Within LDA, monoclinic Ni3Sn2Sb2 (001) (space group C2/m, #12) (15.1 Å film) is found to have a specific surface energy of 0.91 J/m^2.

Within PBEsol, fcc copper (111) (8.3 Å film) is found to have a specific surface energy of 1.60 J/m^2. In experiments on Cu (Fm-3m), the mean surface energy is 1.65 J/m² (solid-vapour).